Simulation summary

a free-standing (001) film of 6 cation layers cut from antipolar orthorhombic (Pbca) Hf0.5Zr0.5O2, indexed on a 10.0 × 5.2 × 5.1 Å cell, Hf and Zr in alternate planes, bare, doped with 1 Sr for Hf and 1 O vacancy per 53 Å² cell, dopants in the middle layers by r2SCAN+rVV10 (remark: not checked against measurements; the doped film is only metastable; includes a rearrangement of a face) => E_sol (from rock-salt SrO, releasing m-HfO2) 1.118 eV per Sr, absolute change in vacuum-level offset upon doping 0.26 eV